Formula & Symmetry & Case & Method & Mean distance to the nearest neighbour [Å] & Distance between the film's outermost nuclei [Å] & Shortest distance between two atoms [Å] \\
\hline
(0001)-oriented HfZr$_4$Se$_{10}$ surface & R$\bar{3}$m, #166 & 15.0 Å thick layer & PBEsol & 2.667 & 13.29 & 2.559 \\
(0001)-oriented Cu$_3$Sn surface & P6$_3$/mmc, #194 & 6.3 Å thick layer & r2SCAN & 2.618 & 4.680 & 2.574 \\